B on Ge's site in Ba2GaGeN (P21/m) (in the growth that favours it most) was studied in r2SCAN+rVV10 with HSE06 band edges, where its formation energy with Fermi level in mid gap equals 4.05 eV.
Within r2SCAN+rVV10 with HSE06 band edges, erbium at the bismuth position in InBiS<sub>3</sub> (P2<sub>1</sub>/m, No. 11) (in the growth that favours it most) (remark: further charges may be stable) is found to have a formation energy with Fermi level in mid gap of 0.17 eV.
Hydrogen at an interstitial site in BaP<sub>8</sub> (P-1, No. 2) (in the growth that favours it most) was studied in r2SCAN with HSE06 band edges, where its formation energy with Fermi level in mid gap equals 1.17 eV.
Within r2SCAN with HSE06 band edges, La on Ca's site in wollastonite (CaSiO3) (P-1) (site 2i at 0.26 0.43 0.7, in the growth that favours it most) (remark: further charges may be stable) is found to have a formation energy with Fermi level in mid gap of -0.54 eV.
Sulfur at the arsenic position in MgAs<sub>4</sub> (P4<sub>1</sub>2<sub>1</sub>2, No. 92) (site 8b at 0.02 0.9 0.13, in the growth that favours it most) was studied in r2SCAN with HSE06 band edges, where its formation energy with Fermi level in mid gap equals 1.75 eV.
Nitrogen at the oxygen position in PtZnBa<sub>3</sub>O<sub>6</sub> (R-3c, No. 167) (in the growth that favours it most) was studied in r2SCAN with HSE06 band edges, where its formation energy with Fermi level in mid gap equals 3.29 eV.
Interstitial N in ThNF (R-3m) (in the growth that favours it most) was studied in r2SCAN with HSE06 band edges, where its formation energy with Fermi level in mid gap equals 2.67 eV.
N on S's site in CdZn2S3 (Cc) (site 4a at 0.11 0.42 0.37, in the growth that favours it most) was studied in r2SCAN with HSE06 band edges (remark: further charges may be stable), where its formation energy with Fermi level in mid gap equals 2.32 eV.
Within r2SCAN with HSE06 band edges, an aluminum vacancy defect in ordered Ga<sub>1.75</sub>Al<sub>0.25</sub>O<sub>3</sub> (P-1, No. 2) (in the growth that favours it most) is found to have a formation energy with Fermi level in mid gap of 5.47 eV.
Within r2SCAN with HSE06 band edges, interstitial H in La2AgP2O (C2/m) (in the growth that favours it most) is found to have a formation energy with Fermi level in mid gap of 1.50 eV.
Within r2SCAN with HSE06 band edges, an yttrium-on-indium antisite in hexagonal yttrium indium oxide (P6<sub>3</sub>cm, No. 185) (in the growth that favours it most) is found to have a formation energy with Fermi level in mid gap of 0.39 eV.
Tin at the gallium position in Ga<sub>2</sub>ZnSiAs<sub>4</sub> (I-42m, No. 121) (in the growth that favours it most) was studied in r2SCAN with HSE06 band edges, where its formation energy with Fermi level in mid gap equals 0.49 eV.
Within r2SCAN with HSE06 band edges, lithium at the cadmium position in ordered Mg<sub>0.5</sub>Cd<sub>0.25</sub>Zn<sub>0.25</sub>O (I-42m, No. 121) (in the growth that favours it most) (remark: further charges may be stable) is found to have a formation energy with Fermi level in mid gap of 1.07 eV.
Within r2SCAN with HSE06 band edges, aluminum at the beryllium position in BeCdS<sub>2</sub> (Pna2<sub>1</sub>, No. 33) (in the growth that favours it most) (remark: further charges may be stable) is found to have a formation energy with Fermi level in mid gap of -0.29 eV.
Phosphorus at the silicon position in magnesium silicide (Fm-3m, No. 225) (in the growth that favours it most) was studied in r2SCAN with HSE06 band edges (remark: further charges may be stable), where its formation energy with Fermi level in mid gap equals 0.01 eV.
Within r2SCAN with HSE06 band edges, lithium at the beryllium position in BeZn<sub>2</sub>O<sub>3</sub> (Imm2, No. 44) (in the growth that favours it most) (remark: further charges may be stable) is found to have a formation energy with Fermi level in mid gap of 0.23 eV.